Calculated properties

zinc-blende GaAs (F-43m), O<sub>As</sub>-Sn<sub>Ga</sub> pair, in its lowest form at each charge / DFT-HSE06 / lowest principal value of the elastic dipole (positive if it expands the crystal) (charge 0) -10.3 eV / middle principal value of the elastic dipole (positive if it expands the crystal) (charge 0) -10.3 eV / highest principal value of the elastic dipole (positive if it expands the crystal) (charge 0) 5.0 eV
tetragonal TiO<sub>2</sub> (I4<sub>1</sub>/amd), anatase structure, in tension along [110], other stresses relaxed / HSE06 on r2SCAN geometries (remark: the same calculation in r2SCAN missed its lab check; in r2SCAN an instability sets in before the peak) / ideal tensile strength (estimated at r2SCAN's peak strain) 47.4 GPa
the reaction Si2H6* → 2 SiH3* on Rh(211) precovered with 5.6 Cl per nm², 1.07 nm² cell / rev-vdW-DF2 (remark: this method missed its lab check on clean surfaces' barriers; the path may rise further; any barrier to entering the layer is left out; only an estimate, as no saddle converged; the top lies below the separated reactants or products) / energy of the transition state relative to the gas-phase reactant -0.36 eV
a-InGaZnO<sub>4</sub> with OH coverage of 6.9 nm⁻², C atom (in C4H12N2Sn; bonded to 3 H and N; one of 4 alike) of the adsorbed product of the step O-H* + O-Sn(NMe2)3* → (O)2Sn(NMe2)2* + HNMe2 (earlier: Sn(NMe2)4 binds at O-H and loses NMe2 as HNMe2), coverage 0.86 per nm² / r2SCAN ΔSCF on r2SCAN+rVV10 geometries (remark: its lab check passed, but had no case like this; one small patch, and a learned potential made the glass; the surface is metastable, as it has a lower form; the product may have lower forms) / core-level C 1s binding energy (from the vacuum level of the adsorbate-free surface, calibrated to one measured line) 289.94 eV
H/Ge(111), reaction SiH3CH3(g) + H* → SiH2CH3* + H2(g) (exchange with a surface group; the two bonds swap partners) at a surface Ge atom, 1.25 nm² cell / r2SCAN+rVV10 (remark: not checked against measurements) / activation barrier (from the adsorbed state) 2.25 eV / transition-state energy (relative to the separated reactants) 2.08 eV / reverse barrier (from the adsorbed products) 2.45 eV / overall barrier (largest rise from any state to a later one, desorption included) 2.25 eV
the aqueous cleavage of the Si-O bond of Si(CF3)(OH)2-OSiH3 (a cluster model of a low-k film or a silane's monolayer) by water, 3 further explicit waters, in pure water, associative path / PBE0-D3(BJ)/SMD//B3LYP-D4 (remark: this method missed its lab check; in ωB97M-V/SMD it lies below a neighboring minimum, so is no barrier from that side) / Gibbs energy of the second transition state relative to the separated reactants (H transfer, 25 °C) 33.8 kJ/mol / Gibbs energy of the third transition state relative to the separated reactants (H transfer, 25 °C) 36.7 kJ/mol
hexagonal CdS (P6<sub>3</sub>mc), wurtzite structure, in shear on (10-10) along [-12-10], other stresses relaxed / DFT-r2SCAN / strain energy (at 21% shear strain) 49.3 meV/atom / strain energy (at 24.5% shear strain) 63.7 meV/atom / strain energy (at 26.3% shear strain) 71.4 meV/atom / strain energy (at 28% shear strain) 78.3 meV/atom / strain energy (at 29.8% shear strain) 85.4 meV/atom / strain energy (at 31.5% shear strain) 92.3 meV/atom
Mo2C (Pbcn), cleavage on the (010) plane, ζ-Fe2N-type structure, axes a < c < b, cut between atomic planes 1.54 Å apart, with Mo and C outermost on both sides / r2SCAN+rVV10 on r2SCAN geometries (remark: not checked against measurements; r2SCAN probably overstates the clean faces' magnetism) / relaxed work of separation (both faces together, in the 1×1 cell) 6.88 J/m² / rigid work of separation (both faces together, unrelaxed) 8.02 J/m² / peak traction (in rigid separation, estimated at r2SCAN's peak opening) 49.4 GPa